DFT results

At the r2SCAN + one-dimensional multiphonon theory with HSE06 coupling level, a Fe atom occupying a Si lattice site (FeSi) in 4H-SiC (space group P63mc, no. 186) (on the hexagonal site of Si, net spin 3 μB at charge +1 and 4 μB at charge 0) (remark: the spin is unsure; a lower electronic state was found; the carrier changes its orbital on the way; from an extrapolated curve; such values missed their lab check badly, and real capture can be far faster) shows a direct non-radiative multiphonon capture cross-section for holes at 300 K, defect initially in charge state 0 of 1.2e-14 cm².